Relaxed structures from a DFT study of these cases:
- tris(cyclopentadienyl)lanthanum adsorbed on a full inhibitor layer of (dimethylamino)trimethylsilane (bound by SiMe3(NMe2) + H* → SiC3H9* + C2H7N; 2.5 per nm²) on amorphous HfO2 with 6.7 OH per nm²
- the reaction O-H* + LaCp3 → O-La(C5H5)2* + CpH (LaCp3 = tris(cyclopentadienyl)lanthanum) at a full inhibitor layer of (dimethylamino)trimethylsilane (bound by SiMe3(NMe2) + H* → SiC3H9* + C2H7N; 2.5 per nm²) on amorphous HfO2 with 6.7 OH per nm²
- the reaction O-[C3H9Si]* + LaCp3 → O-La(C5H5)2* + [C3H9Si]C5H5 (LaCp3 = tris(cyclopentadienyl)lanthanum) at a full inhibitor layer of (dimethylamino)trimethylsilane (bound by SiMe3(NMe2) + H* → SiC3H9* + C2H7N; 2.5 per nm²) on amorphous HfO2 with 6.7 OH per nm²
- tris(cyclopentadienyl)lanthanum adsorbed on a full inhibitor layer of (dimethylamino)trimethylsilane (bound by SiMe3(NMe2) + H* → SiC3H9* + C2H7N; 2.5 per nm²), less one molecule per cell, on amorphous HfO2 with 6.7 OH per nm²
- the reaction O-H* + LaCp3 → O-La(C5H5)2* + CpH (LaCp3 = tris(cyclopentadienyl)lanthanum) at a full inhibitor layer of (dimethylamino)trimethylsilane (bound by SiMe3(NMe2) + H* → SiC3H9* + C2H7N; 2.5 per nm²), less one molecule per cell, on amorphous HfO2 with 6.7 OH per nm²
- the reaction O-[C3H9Si]* + LaCp3 → O-La(C5H5)2* + [C3H9Si]C5H5 (LaCp3 = tris(cyclopentadienyl)lanthanum) at a full inhibitor layer of (dimethylamino)trimethylsilane (bound by SiMe3(NMe2) + H* → SiC3H9* + C2H7N; 2.5 per nm²), less one molecule per cell, on amorphous HfO2 with 6.7 OH per nm²

They can include metastable forms and reference structures, such as a clean host or a free molecule. Learned potentials proposed many of the starting structures, and made any amorphous part.

A slab (C21H45Hf28LaO63Si2), relaxed in r2SCAN+rVV10 with the first 49 atoms held:
160
Lattice="11.0452 0 0 -0.3012 10.8186 0 0 0 32.5" pbc="T T F"
H 3.936 6.808 6
O 4.147 7.473 6.655
H 0.503 1.544 7.021
H 2.618 3.776 7.005
O 1.034 0.885 7.479
O 1.971 3.436 7.627
H 6.892 8.544 7.691
O 1.544 9.102 7.869
O 9.528 8.735 8.066
Hf 3.057 7.979 8.209
H 4.377 10.627 8.22
O 2.018 6.307 8.3
O 4.565 9.685 8.312
O 6.901 8.257 8.61
Hf -0.088 9.996 8.559
O 10.165 4.413 8.75
Hf 2.333 1.742 8.914
O 4.261 1.958 8.916
Hf 1.026 4.792 8.981
H 6.879 6.044 8.958
O 9.872 0.572 9.287
O 6.962 5.309 9.578
O 7.571 2.533 9.751
Hf 8.725 8.243 9.782
O 1.72 0.124 9.932
Hf 5.617 9.168 10.042
O 1.548 3.061 10.13
Hf 8.717 4.309 10.109
O 3.958 7.954 10.117
Hf 5.618 2.347 10.356
O 9.403 6.454 10.389
O 10.53 9.066 10.431
O 5.564 0.263 10.567
Hf 8.797 1.012 10.78
O 7.66 9.826 10.836
O 0.983 5.385 10.872
O 5.046 4.194 10.951
O 6.887 7.56 10.973
O 9.74 2.813 11.216
Hf 6.206 5.764 11.69
O 1.466 8.172 11.661
Hf 0.733 10.249 11.7
Hf -0.152 6.857 11.828
Hf 0.517 3.438 11.92
O 7.726 4.499 11.956
O 4.279 2.079 12.061
O 6.846 1.814 12.203
Hf 3.387 7.977 12.179
O 5.192 9.052 12.168
O 9.967 0.183 12.264
O 0.997 1.494 12.356
O 4.184 6.129 12.353
Hf 5.151 0.299 12.633
O 10.285 5.041 12.595
O 2.786 10.193 12.554
Hf 7.387 8.702 12.745
Hf 4.037 3.953 12.829
O 9.405 8.109 12.806
O 2.065 4.024 13.152
O 6.767 6.885 13.455
O 6.714 10.472 13.476
Hf 7.475 3.152 13.579
O 5.808 4.328 13.618
O 0.444 9.918 13.731
O 0.394 6.871 13.916
Hf 10.791 1.076 14.002
O -0.046 3.164 14.221
O 3.005 8.115 14.244
O 8.859 1.759 14.285
O 4.487 0.04 14.539
Hf 10.262 5.153 14.581
O 3.859 2.769 14.773
O 8.299 4.718 14.819
Hf 10.16 8.616 14.757
Hf 2.252 10.084 14.757
O 7.903 8.749 14.883
O 6.528 1.905 15.017
H 5.708 4.97 14.982
Hf 7.879 0.176 15.138
O 1.558 1.231 15.09
Hf 1.894 3.357 15.127
O 3.222 5.222 15.158
Hf 7.474 6.636 15.327
Hf 1.927 6.804 15.378
O 9.594 10.528 15.392
O 9.495 6.843 15.613
O 0.766 5.042 15.834
Hf 4.822 1.474 15.933
O 5.84 5.438 15.883
O 0.977 8.644 15.859
O 6.483 0.064 16.71
O 3.095 10.791 16.694
Hf 4.206 4.912 17.02
H 5.927 10.045 17.114
O 2.601 3.423 17.169
O 2.878 6.638 17.223
O 6.964 7.445 17.164
H 10.598 2.895 17.347
H 7.847 4.036 17.271
H 7.487 8.238 17.341
H 2.737 0.132 17.375
O 5.157 2.985 17.395
H 0.274 1.284 17.536
H 6.036 3.105 17.772
C 0.121 2.251 18.026
H 9.716 5.81 17.973
H 2.927 7.164 18.025
C 8.115 4.29 18.291
H 8.402 9.705 18.318
Si 1.722 3.052 18.541
C 9.115 5.226 18.658
O 4.902 5.625 18.66
H 10.526 2.095 18.9
H 0.963 5.38 18.881
H 2.866 0.896 19.232
C 8.051 9.298 19.261
La 6.768 6.569 19.447
H 5.972 10.098 19.419
C 7.581 3.74 19.475
C 1.467 4.629 19.491
C 2.725 1.904 19.629
H 6.819 2.976 19.562
H 3.718 2.326 19.804
H 2.431 5.028 19.821
C 6.78 9.515 19.844
H 2.435 8.425 19.877
H 9.854 8.246 20.005
C 9.198 5.241 20.065
H 3.499 7.023 20.129
C 8.837 8.569 20.173
H 0.851 4.441 20.373
H 4.102 8.667 20.408
C 3.232 8.015 20.507
H 2.229 1.8 20.599
C 8.245 4.333 20.571
H 9.863 5.852 20.656
C 6.793 8.928 21.125
C 8.062 8.337 21.329
H 4.764 4.023 21.4
H 8.087 4.085 21.612
H 0.611 6.629 21.665
H 5.983 8.95 21.837
H 0.201 8.326 21.936
C 4.576 4.88 22.032
H 8.391 7.82 22.221
H 6.642 5.753 22.267
C 0.805 7.493 22.304
Si 2.621 7.924 22.273
H 2.426 4.76 22.388
C 3.371 5.261 22.534
C 5.578 5.831 22.459
H 2.354 10.349 22.65
C 2.911 9.55 23.147
H 3.965 9.834 23.139
C 4.985 6.795 23.216
C 3.536 6.536 23.26
H 0.458 7.253 23.312
H 5.475 7.625 23.704
H 3.064 6.605 24.245
H 2.578 9.517 24.187

A slab (C13H31Hf28LaO63Si), relaxed in r2SCAN+rVV10 with the first 49 atoms held:
137
Lattice="11.0452 0 0 -0.3012 10.8186 0 0 0 32.5" pbc="T T F"
H 3.936 6.808 6
O 4.147 7.473 6.655
H 0.503 1.544 7.021
H 2.618 3.776 7.005
O 1.034 0.885 7.479
O 1.971 3.436 7.627
H 6.892 8.544 7.691
O 1.544 9.102 7.869
O 9.528 8.735 8.066
Hf 3.057 7.979 8.209
H 4.377 10.627 8.22
O 2.018 6.307 8.3
O 4.565 9.685 8.312
O 6.901 8.257 8.61
Hf -0.088 9.996 8.559
O 10.165 4.413 8.75
Hf 2.333 1.742 8.914
O 4.261 1.958 8.916
Hf 1.026 4.792 8.981
H 6.879 6.044 8.958
O 9.872 0.572 9.287
O 6.962 5.309 9.578
O 7.571 2.533 9.751
Hf 8.725 8.243 9.782
O 1.72 0.124 9.932
Hf 5.617 9.168 10.042
O 1.548 3.061 10.13
Hf 8.717 4.309 10.109
O 3.958 7.954 10.117
Hf 5.618 2.347 10.356
O 9.403 6.454 10.389
O 10.53 9.066 10.431
O 5.564 0.263 10.567
Hf 8.797 1.012 10.78
O 7.66 9.826 10.836
O 0.983 5.385 10.872
O 5.046 4.194 10.951
O 6.887 7.56 10.973
O 9.74 2.813 11.216
Hf 6.206 5.764 11.69
O 1.466 8.172 11.661
Hf 0.733 10.249 11.7
Hf -0.152 6.857 11.828
Hf 0.517 3.438 11.92
O 7.726 4.499 11.956
O 4.279 2.079 12.061
O 6.846 1.814 12.203
Hf 3.387 7.977 12.179
O 5.192 9.052 12.168
O 9.96 0.18 12.266
O 0.992 1.489 12.351
O 4.187 6.127 12.353
Hf 5.153 0.3 12.634
O 10.284 5.04 12.592
O 2.786 10.192 12.552
Hf 7.388 8.7 12.744
Hf 4.043 3.958 12.838
O 9.405 8.11 12.804
O 2.07 3.998 13.145
O 6.774 6.882 13.461
O 6.717 10.47 13.472
Hf 7.474 3.151 13.581
O 5.811 4.328 13.637
O 0.444 9.916 13.728
O 0.395 6.868 13.91
Hf 10.788 1.073 13.998
O -0.051 3.161 14.212
O 3.006 8.112 14.24
O 8.859 1.759 14.287
O 4.489 0.029 14.539
Hf 10.259 5.152 14.577
O 3.868 2.773 14.815
O 8.296 4.722 14.823
Hf 10.164 8.617 14.752
Hf 2.253 10.079 14.756
O 7.904 8.75 14.882
O 6.526 1.887 15.005
H 5.733 4.982 15.012
Hf 7.881 0.173 15.135
O 1.557 1.227 15.081
Hf 1.882 3.345 15.121
O 3.214 5.214 15.116
Hf 7.48 6.644 15.336
Hf 1.926 6.8 15.369
O 9.595 10.525 15.388
O 9.499 6.845 15.606
O 0.764 5.038 15.824
Hf 4.834 1.45 15.943
O 5.848 5.453 15.915
O 0.977 8.639 15.851
O 6.5 0.052 16.721
O 3.096 10.772 16.691
Hf 4.172 4.844 16.977
H 5.933 10.045 17.145
O 2.56 3.425 17.162
O 2.906 6.622 17.191
O 7.023 7.503 17.185
H 7.502 8.333 17.286
H 2.75 0.099 17.388
O 5.152 2.941 17.403
H 10.594 2.856 17.368
H 7.935 3.903 17.43
H 0.313 1.268 17.572
H 5.941 3.052 17.943
H 9.665 5.871 17.954
H 2.928 7.075 18.035
C 0.129 2.232 18.056
C 8.171 4.285 18.418
Si 1.708 3.084 18.566
C 9.092 5.324 18.691
O 4.756 5.469 18.687
H 0.886 5.396 18.848
H 10.534 2.065 18.928
H 4.674 9.417 18.98
H 3.088 1.059 19.2
H 7.298 9.968 19.275
La 6.573 6.498 19.384
C 1.412 4.676 19.476
C 2.761 1.996 19.657
C 7.657 3.824 19.651
H 6.954 3.015 19.805
H 2.368 5.108 19.788
C 5.319 9.062 19.775
H 3.662 2.541 19.95
C 6.7 9.34 19.923
C 9.143 5.507 20.089
H 0.802 4.502 20.365
H 2.215 1.744 20.57
H 9.765 6.218 20.614
C 8.25 4.585 20.684
C 4.914 8.274 20.871
H 3.915 7.902 21.053
C 7.144 8.72 21.11
H 8.147 8.763 21.513
H 8.079 4.457 21.744
C 6.043 8.053 21.693
H 6.054 7.504 22.625
